DFT results

Compound  Space group  System  Theory  Remark  ⁹¹Zr Fermi contact term A_iso [MHz]
monoclinic ZrO2  P21/c  Al on Zr's site next to interstitial H, charge -1, spin 1/2, about C1 symmetry, nucleus: Zr with 7 O at 2.07 to 2.32 Å, 3.32 Å from the atom with the most spin  PBEsol on HSE06 geometries  hardly checked against measurements for such a metal; this charge is never the stable one; much of the isotropic part may be the PAW potential's error; the isotropic part is numerically unsure by about 3 MHz; the orbital term is left out, and may be large; the isotropic part lacks core polarization  12.9